At the GGA-PBEsol level, Zn<sub>3</sub>Mg<sub>3</sub>S<sub>2</sub>Se<sub>4</sub> (space group Cm) (+2% uniaxial strain along [010]) (remark: without LO-TO splitting) shows a top optical phonon of 338 cm-1.